First-principles data

Compound	Space group	Case	Functional	Remark	Result
anatase (titanium dioxide)	-	Cu incorporated on the Ti sublattice, charge 0, spin 3/2, about C2v symmetry, nucleus: O with 2 Ti at 1.88 to 1.96 Å and 1 Cu at 1.96 Å, 1.96 Å from the atom with the most spin, mean of 2 alike	DD-PBE0 on HSE06 geometries	a lower, rearranged state exists	isotropic hyperfine interaction with the oxygen-17 nucleus -22.7 MHz; axial component of the ¹⁷O hyperfine tensor, (A∥ − A_iso)/2 -7.42 MHz; electric quadrupole interaction constant eQV_zz/h of O-17 -3.83 MHz; Voronoi atomic spin population ρ 0.133 electrons
gallium zinc oxide (amorphous, 2 Ga per 1 Zn)	-	Zn atom (bonded to 4 O; 2.86 Å from the defect) at an O vacancy (charge +2; the missing O was bonded to 1 Ga and 2 Zn; nearest metals Ga at 1.9 Å, Zn at 2.9 Å, Ga at 2.9 Å, Zn at 3.0 Å and Zn at 3.1 Å)	HSE06 on r2SCAN geometries	such values missed their lab check; a learned potential made the glass	zinc-67 quadrupolar coupling C_Q -29.4 MHz
lone Ru atom on a substrate-free pristine 1H-MoSe2 single layer	-	-	RPBE on r2SCAN+rVV10 geometries	the same calculation in r2SCAN+rVV10 missed its lab check	ETS − E_free atom for penetration through the sheet -0.46 eV
a-In2O3	-	O atom (bonded to 4 In at 2.07 to 2.21 Å), defect-free quenched configuration #1	LAK on r2SCAN geometries	such values missed their lab check; a learned potential made the glass	NQCC C_Q for ¹⁷O -1.43 MHz
(Ta, N) co-substituted perovskite SrTiO3 (1 Ta on Ti sites and 1 N on O sites per 8 formula units)	-	lowest-energy config. found, stress = 0, SG P1, pseudocubic a ≤ b ≤ c	LDA	not checked against measurements	a-axis lattice constant 3.851 Å; b 3.851 Å; unit-cell edge length c 3.916 Å; cell volume per formula unit 58.07 Å³; mean interoctahedral B–X–B bond angle 169.4 deg
hydroxylated α-cristobalite SiO2(101) (single silanols, 4.9 OH/nm²)	-	C atom (in C7H12HfNO; bonded to 3 H and N; one of 2 alike) of the adsorbed product of the step O-Hf(C5H5)(NMe2)2* + H2O → O-Hf(C5H5)(NMe2)(OH)* + HNMe2 (earlier: HfCp(NMe2)3 binds at O-H and loses NMe2 as HNMe2), at a coverage of 0.61/nm²	PBEsol ΔSCF on r2SCAN+rVV10 geometries	not checked against measurements; the product may have lower forms	BE(C 1s) − BE(C 1s of C bound to 3 H and one N in gas-phase HfCp(NMe2)3) 0.26 eV
silicon	-	C-N pair (C(i)–N(i)), charge -1, Cs symmetry, local vibrational mode: the 5th highest of 6, mostly of atoms other than the defect's N and C	r2SCAN	-	fraction of the mode's kinetic energy on a Si atom 1.77 Å from the defect's N atom 0.42; fraction of the mode's kinetic energy on a Si atom 1.74 Å from the defect's N atom 0.33; fraction of the mode's kinetic energy on a Si atom 1.71 Å from the defect's N atom 0.09; mode kinetic energy fraction on the defect N 0.03; fraction of the mode's kinetic energy on a Si atom 1.77 Å from the defect's C atom 0.03
P-4m2 phase of Si3Ge with tin substituted for 2.08% of its germanium atoms (2.5×10²⁰ dopants per cm³)	-	atomically ordered alloy, neutral dopants on a regular lattice, r2SCAN cell of the dopant-free crystal, SOC off	LAK on r2SCAN geometries	not checked against measurements	host-core-aligned shift of the valence band maximum (VBM) with doping 0.012 eV; valence-band-edge spectral weight after doping 99 %; projection of the VBM state onto Sn 1.6 %; host-core-aligned shift of the conduction band minimum (CBM) with doping -0.001 eV; spectral weight retained by the conduction band edge 100 %; Sn contribution to the conduction band minimum 1.0 %
PSG with a cation fraction P/(P + Si) of 1/9 (model Si32P4O74)	-	one HCl molecule, diffusion bottleneck of a single cell, in an Si9P1O10 ring, centered 2.14 Å from the closest atom of the guest-free glass, closest contact d(H–O) = 2.06 Å	rev-vdW-DF2 on r2SCAN+rVV10 geometries	not checked against measurements; the glass is a bond-switching model; for the intact gas, which may also react with the glass; a lower path may be missing	overall permeation barrier along the optimal minimum-energy path (MEP) through the glass, referenced to the isolated gas species 1.22 eV; diffusion energy barrier ΔE_diff (top of the easiest pathway through the glass, with the lowest-energy site as zero) 1.64 eV
free pair of neutral argon and cobalt atoms	-	lowest-lying electronic state obtained	scalar-relativistic r2SCAN	-	highest occupied one-electron energy level at an internuclear separation of 0.5 Å -2.01 eV; highest occupied one-electron energy level at an internuclear separation of 0.6 Å -4.65 eV; highest occupied one-electron energy level at an internuclear separation of 0.7 Å -4.82 eV; highest occupied one-electron energy level at an internuclear separation of 0.8 Å -5.06 eV; highest occupied one-electron energy level at an internuclear separation of 0.9 Å -5.82 eV; highest occupied one-electron energy level at an internuclear separation of 1 Å -5.88 eV
bare Ru(0001)	-	reaction Ru(dmbd)(CO)3 → Ru(dmbd)(CO)3* (between the inhibitors; Ru(dmbd)(CO)3 = tricarbonyl(2,3-dimethylbutadiene)ruthenium) at a full inhibitor layer of pyridine (bound by pyridine → pyridine*; 2.5 per nm²), 1.57 nm² cell, gas at 10 Pa	transition-state theory on rev-vdW-DF2//r2SCAN+rVV10	not checked against measurements; from a constrained structure, not a true saddle; other bonds change too; the inhibitors move aside, over an unknown barrier; the top may be a constrained point on the way into the layer; with estimated vibrations	log10 of net reaction events per site per second at 150 °C, disregarding competing reactions -18.2; log10 of net reaction events per site per second at 250 °C, disregarding competing reactions -15.2; log10 of net reaction events per site per second at 350 °C, disregarding competing reactions -13.1
As dangling bond (backed by one Al, one Ga and one In) with added F near the interface of Al2O3 on As-terminated In0.5Ga0.5As(001)	-	depth 0.8 Å in In0.5Ga0.5As from interface 2, between its lower As-terminated (001) face and Al2O3	HISS	one site in one model; a lower structure may be missing; the passivant doesn't stay bonded at the defect; the defect moves or rebonds away from this site; the same calculation in HSE06 missed its lab check	(-1/-2) charge transition level above the VBM of In0.5Ga0.5As 0.56 eV
N at the coincidence interface of Ir(111) with Ta-terminated WC-type TaN(0001)	-	most stable interstitial site, one solute atom per 1.02 nm², matched at 16:13 surface cells, rotated by 13.9°, TaN strained by 2.7% and 2.7%	r2SCAN	not checked against measurements; an idealized interface, with no sites tried inside the TaN	ΔE_seg from a bulk Ir interstitial site (negative = attractive) -3.09 eV
bare (111)-oriented copper surface	-	C atom (bonded to 3 H and C) of intact adsorbed BuNH2, at a coverage of 1.14/nm²	r2SCAN ΔSCF on r2SCAN+rVV10 geometries	its lab check passed, but had no case like this; the hole is probably overscreened in this small cell	C 1s binding energy (referenced to the Fermi level, calibrated to one measured line) 284.93 eV
SnS-type SnSe monolayer	-	εxx = εyy = +1%, uniform P → −P switching in a fixed cell	r2SCAN	not checked against measurements	polarization switching barrier 131.94 meV per 4-atom cell
hexagonal gallium nitride	P6_3mc, hexagonal	Zn substituting for Ga at an extrinsic stacking fault (ESF) on (0001), net charge -1 e	PBEsol on r2SCAN geometries	not checked against measurements	dopant segregation energy at the site closest to the fault plane, taken from the side of the polar fault with the lower dopant energy, negative values meaning segregation is favored 0.171 eV; minimum segregation energy over sites near the planar fault, for the side of the polar fault on which the defect has the lower energy, negative if bound to the fault 0.010 eV